crystal, system, theory, remark, segregation energy from the same sort of site in bulk NiAl (negative if bound) (most stable site) [eV]
Al_Ni substitution at the Σ3 (112)[11̄0] STGB in CsCl-type NiAl, 1.24 solute atoms per nm², DFT-r2SCAN, not checked against measurements, -0.50